Simulation summary

compound, space group, system, functional, result
hexagonal CsS2Sc, #194, pressurized to 1 GPa, HSE, (V − V0)/V0 -1.928 %
ordered SnSe0.5Te0.5, -, two-dimensional (2D) nanosheet, sX-LDA, theoretical band gap Eg 0.7 eV
orthorhombic Cr2GeMo, #40, -, GGA-PBEsol, mean atomic volume 13 Å^3/atom
trigonal Cl6CsInZn, #149, -, optPBE-vdW, mean atomic volume 32 Å^3/atom